KAs4O6At (P6/mmm); r²SCAN+rVV10; closest As–O contact distance: 1.81 Å; closest K–O contact distance: 3.08 Å; closest As–At contact distance: 3.65 Å
Pd5Ga2Sn intermetallic (I4/mcm, #140); DFT (r2SCAN); closest Pd–Ga contact distance: 2.53 Å; closest Pd–Sn contact distance: 2.71 Å
Rb2LaCeS4 (P2/m); r²SCAN+rVV10; closest Ce–S contact distance: 2.88 Å; closest La–S contact distance: 2.91 Å; closest Rb–S contact distance: 3.35 Å
Hf2ZrPd4Sb4 (hafnium zirconium palladium antimonide) (I-42m, #121); DFT (r2SCAN); closest Hf–Pd contact distance: 2.69 Å; closest Pd–Sb contact distance: 2.69 Å; closest Zr–Pd contact distance: 2.70 Å
K2Ag2ZrSe4 (potassium silver zirconium selenide) (C222, #21); r²SCAN+rVV10; closest Zr–Se contact distance: 2.55 Å; closest Ag–Se contact distance: 2.66 Å; closest K–Se contact distance: 3.51 Å
Mg4Rh2Cu intermetallic (R-3m, #166); DFT (r2SCAN); closest Mg–Rh contact distance: 2.58 Å; closest Mg–Cu contact distance: 2.70 Å
Ni3Pt2Ga8 intermetallic (Cmmm, #65); DFT (r2SCAN); closest Ni–Ga contact distance: 2.46 Å; closest Pt–Ga contact distance: 2.51 Å
C22H38F6MnN8O4P (P-1); r²SCAN+rVV10; closest H–O contact distance: 1.01 Å; closest N–H contact distance: 1.01 Å; closest H–C contact distance: 1.08 Å; closest N–C contact distance: 1.32 Å; closest N–O contact distance: 1.34 Å; closest P–F contact distance: 1.61 Å
Ca2PuRuO6 (calcium plutonium ruthenium oxide) (P21/c, #14); r²SCAN+U; closest Ru–O contact distance: 1.97 Å; closest Pu–O contact distance: 2.18 Å; closest Ca–O contact distance: 2.34 Å
Ca3La2Ru2 intermetallic (C2/m, #12); DFT (r2SCAN); closest La–Ru contact distance: 2.54 Å; closest Ca–Ru contact distance: 3.10 Å
Sr4IrGa (C2/c); DFT (r2SCAN); closest Sr–Ir contact distance: 3.02 Å; closest Sr–Ga contact distance: 3.35 Å
Ta3W intermetallic (R-3m, #166); DFT (r2SCAN); d_NN(Ta–Ta): 2.82 Å; closest Ta–W contact distance: 2.82 Å
RbIn5Br6 (C2/m); r²SCAN+rVV10; closest In–Br contact distance: 3.21 Å; closest Rb–Br contact distance: 3.34 Å
MnSb2F8 (C2/m); r²SCAN+U+rVV10; closest Sb–F contact distance: 1.98 Å; closest Mn–F contact distance: 2.10 Å
Ni3IrGa2 intermetallic (P2/m, #10); DFT (r2SCAN); closest Ni–Ga contact distance: 2.45 Å; closest Ir–Ga contact distance: 2.54 Å
Tl2SrCu2F7 (I4/mmm); DFT (r2SCAN); closest Cu–F contact distance: 2.02 Å; closest Sr–F contact distance: 2.67 Å; closest Tl–F contact distance: 2.70 Å
Tl2AgMnBr5 (Cmc21); r²SCAN+U+rVV10; closest Ag–Br contact distance: 2.58 Å; closest Mn–Br contact distance: 2.70 Å; closest Tl–Br contact distance: 3.19 Å
BaZn2(AsO4)2 (R-3, #148); DFT (r2SCAN); closest As–O contact distance: 1.66 Å; closest Zn–O contact distance: 2.07 Å; closest Ba–O contact distance: 2.94 Å
BaCe2NiS5 (barium cerium nickel sulfide) (I4/mcm, #140); DFT (r2SCAN); closest Ni–S contact distance: 2.24 Å; closest Ce–S contact distance: 2.81 Å; closest Ba–S contact distance: 3.38 Å
Ti4Ir5Ga (P4/mmm); DFT (r2SCAN); closest Ir–Ga contact distance: 2.64 Å; closest Ti–Ir contact distance: 2.68 Å
LaPtGaN (P4/nmm); DFT (r2SCAN); closest Ga–N contact distance: 1.93 Å; closest La–N contact distance: 2.34 Å; closest Pt–Ga contact distance: 2.49 Å
Pu3F8 (plutonium fluoride) (Pm-3m, #221); r²SCAN+U; closest Pu–F contact distance: 2.44 Å
CaRuPdSi2 (I-4m2); DFT (r2SCAN); closest Pd–Si contact distance: 2.40 Å; closest Ru–Si contact distance: 2.40 Å; closest Ca–Si contact distance: 3.16 Å
Rb4Ac3ScS8 (rubidium actinium scandium sulfide) (R-3m, #166); r²SCAN+rVV10; closest Sc–S contact distance: 2.72 Å; closest Ac–S contact distance: 2.96 Å; closest Rb–S contact distance: 3.31 Å